Q: What does RPBE on r2SCAN geometries give for Sb_i migration in dimolybdenum carbide (Pbcn) (axes a < c < b) (remark: not checked against measurements)?
A: The migration energy along [001] is 0.87 eV, the migration barrier in all three dimensions is 2.14 eV and the formation energy of the highest transition state for Sb migration, referenced to bulk Sb is 8.25 eV.

Task: estimate the optB88-vdW//rev-vdW-DF2 result for the reaction TaCl5(g) + H2(g) + NH3(g) → TaN(s) + 5 HCl(g) (remark: this method missed its lab check, putting depositions too far uphill).
Answer: electronic energy of reaction 2.42 eV, reaction free energy ΔG(T = 200 °C, pi = 1 bar for each gas) 0.97 eV, reaction free energy ΔG(T = 300 °C, pi = 1 bar for each gas) 0.73 eV and reaction free energy ΔG(T = 400 °C, pi = 1 bar for each gas) 0.49 eV

Q: What does DD-PBE0 on HSE06 geometries give for La on the Hf site adjacent to the Cu interstitial in monoclinic hafnium oxide (P21/c) (charge -1, spin 1/2, about C1 symmetry) (remark: this charge is never the stable one)?
A: The spin population summed over all Cu atoms is 0.27 electrons, the spin population summed over all Hf atoms is 0.36 electrons, the spin population summed over all La atoms is 0.00 electrons and the spin population summed over all O atoms is 0.37 electrons.

Task: estimate the harmonic transition-state theory on rev-vdW-DF2 result for the elementary step HCl(ads) + O(ads) → OH(ads) + Cl(ads) on Rh(100) (remark: this method missed its lab check on barriers; no saddle, as the path falls straight to the products; a reactant or product has no intact minimum).
Answer: common logarithm of the rate constant of the back reaction in s⁻¹ per site, at 300 °C and unit coverages -0.9

Task: estimate the DD-r2SCAN result for interstitial C adjacent to the O interstitial in 4H-silicon carbide (net spin 1 μB at charge -1 and 0 μB at charge -2).
Answer: ΔQ (-1/-2) 2.92 amu^½ Å and largest atomic displacement between the -1 and -2 charge states 0.45 angstrom

Task: estimate the r2SCAN meta-GGA result for a self-supporting film (orientation (010), thickness 0.64 nm) of Cu3Al (Pmmn) (with the a axis shorter than b, 5 atomic layers, both faces Al/Cu-terminated, 300 K, current along [001]) (remark: not checked against measurements).
Answer: ballistic conductance per unit width G/W 7.80 G₀/nm, area-specific ballistic conductance G_bal/A 0.941 ×10¹⁵ S/m², bulk-normalized ballistic conductance per area 0.997 and ratio of electrical conductivity to that of the bulk for a common constant relaxation time 0.915

Task: estimate the r2SCAN on HSE06 geometries result for Li on Ga's site next to S on N's site in wurtzite GaN (P63mc) (charge +1, spin 1, about Cs symmetry, nucleus: Ga with 3 N at 1.91 to 1.93 Å and 1 S at 2.29 Å, 4.87 Å from the atom with the most spin).
Answer: ⁶⁹Ga nuclear quadrupole coupling eQV_zz/h 34.8 MHz and net spin within the atom's Voronoi cell 0.004 electrons

Task: estimate the r2SCAN+rVV10 result for the reaction SbH* → Sb* + H* (decomposition of an adsorbed fragment; the group's H moves to a surface Ge atom that is two bonds from its site) bridging the two atoms of one dimer (Ge and Ge) on otherwise unpassivated Ge(001)-(2×1) (2.56 nm² cell).
Answer: zero-point correction to the activation barrier -0.04 eV and ΔZPE of reaction 0.03 eV

Q: What does r2SCAN+rVV10 on r2SCAN geometries give for an excess Ru atom in non-crystalline Ge2As3Se5 (Fermi level at mid-gap) (remark: not checked against measurements; a learned potential made the glass; the guest binds to a flaw of the glass in some cells)?
A: The ground-state charge state is 0.00 e.

Task: estimate the r2SCAN meta-GGA result for a Ga atom (bonded to 4 O; 2.94 Å from the defect) at interstitial H (charge -1; as a hydroxyl; nearest metals Ga at 2.4 Å, Ga at 2.5 Å, Ga at 2.7 Å, Ga at 2.7 Å and Ga at 2.8 Å) in amorphous Ga2O3 (remark: such values missed their lab check; a learned potential made the glass; metals trap two of the electrons; the sign means little, as η is near 1).
Answer: ⁷¹Ga NMR quadrupolar coupling parameter C_Q 20.2 MHz and quadrupole asymmetry parameter η 0.96

Q: What does RPBE give for a single O atom adsorbed on Pt(100) (remark: the same calculation in r2SCAN+rVV10 missed its lab check on barriers)?
A: The activation energy for adatom hopping along the easiest direction is 0.331 eV.

Task: estimate the DFT (PBEsol) result for the band of the Hf-O stretch of OH bonded to Hf (mixed with the bend of OH bonded to Hf; the higher in wavenumber of 2 such; one mode per cell) at the reacting site before the step Hf-O-H* + HfCl4 → Hf-O-HfCl3* + HCl (earlier: HfCl4 binds at O-H and loses Cl as HCl, then H2O replaces the grafted group's Cl with OH, releasing HCl (three times)) on OH-terminated α-cristobalite SiO2(101) with 4.9 single Si-OH groups per nm² (1.6 nm² cell).
Answer: ⟨d⟩ of the stretching bonds 1.993 angstrom